First-principles data

Q: What does r²SCAN give for Zn₂Pd₅Mg (1 0 0) [I4/mmm] (6.1 Å thick)?
A: The average nearest-neighbour interatomic distance is 2.588 Å, the film thickness (nucleus to nucleus) is 4.317 Å and the minimum interatomic distance is 2.513 Å.

Q: What does GGA-PBEsol give for Hf2NiP [P21/m]?
A: The V/N is 15.8 A^3/atom.

Task: estimate the GGA-PBEsol result for a neutral arsenic-on-zirconium antisite defect (As_Zr) in TiZrAs₂ [R3m] (28-atom supercell, elemental reference states).
Answer: formation energy E_f 3.10 eV

Q: What does r²SCAN give for the (010) surface of MnFe5Co2 [Cmm2] (5.9 Å film) (remark: doubtful: the cell isn't fully relaxed)?
A: The calculated VBM–CBM gap is 0.00 eV.